Simulation summary

crystal  system  method  remark  O–Hf bond length [angstrom]  O–Hf bond length to the adsorbate [angstrom]
surface-hydroxylated m-HfO₂(1̄11) (2.3 OH_t and 2.3 OH_br per nm²)  surface O atom (bonded to Hf, and to Hf of the adsorbate; 0.1 Å above the adsorbate-free surface's top heavy atom) beside the adsorbed product of the step O-H* + O-HfCl3* → (O)2HfCl2* + HCl (earlier: HfCl4 binds at O-H and loses Cl as HCl), surface concentration Γ = 0.76 nm⁻²  r2SCAN+rVV10  the product may have lower forms  2.05  1.87